Simulation summary

We ran HSE06 on the (C_{O} + Y_{Zr}) complex in monoclinic ZrO2 (charge +2, spin 1/2, on the O site with 3 Zr at a mean 2.09 Å, about C1 symmetry, nucleus: Zr with 6 O at 2.07 to 2.24 Å and 1 C at 2.31 Å, 2.31 Å from the atom with the most spin) (remark: the isotropic part lacks core polarization) and found that its axial hyperfine parameter b of ⁹¹Zr (defined by A∥ = a + 2b) is -12.5 MHz.